DFT results

crystal & space group & experiment & theory & shear modulus [GPa] & Young's modulus [GPa] \\
\hline
Sc$_5$VRu$_6$ & Cmmm & - & r2SCAN meta-GGA & 72 & 189 \\
aluminum diboride (AlB$_2$) & P6/mmm & Young's modulus 500 GPa (platelet) & r²SCAN+rVV10 & 127 & 312 \\
yttrium dialuminide (YAl$_2$) & Cmmm & - & r2SCAN meta-GGA & 49 & 119 \\
YPdGa$_2$ & Cmcm & - & r²SCAN+rVV10 & 58 & 148 \\
villiaumite (sodium fluoride) & - & shear modulus 31 GPa (cubic, polycrystal, 293 K), Young's modulus 79.01 GPa (single crystal) & r²SCAN+rVV10 & 37 & 91 \\
Zr$_2$As$_3$Se & P4mm & - & DFT (PBEsol) & 63 & 160 \\
WSn & P213 & - & r2SCAN meta-GGA & 54 & 146 \\
Y$_2$Ni$_3$Zn & R$\bar{3}$m & - & r2SCAN meta-GGA & 42 & 112 \\
V$_2$GaC & P6$_3$/mmc & - & r2SCAN meta-GGA & 132 & 321 \\
GdScO2 & R-3m & - & r2SCAN meta-GGA & 57 & 147 \\
Cr$_{12}$Rh$_{17}$ & I$\bar{4}$3m & - & r2SCAN meta-GGA & 70 & 188 \\
ScAl(BO$_3$)$_2$ & R$\bar{3}$ & - & r2SCAN meta-GGA & 112 & 284 \\
Hf$_{15}$HgC$_8$N$_8$ & P1 & - & r2SCAN meta-GGA & 173 & 422 \\
In$_4$(P$_2$S$_6$)$_3$ & P2$_1$/c & - & r²SCAN+rVV10 & 17 & 43 \\
BaV$_3$O$_8$ & P2$_1$/m & - & r²SCAN+U+rVV10 & 33 & 87 \\
AgAlSnS$_4$ & P4$_3$22 & - & r2SCAN meta-GGA & 30 & 79 \\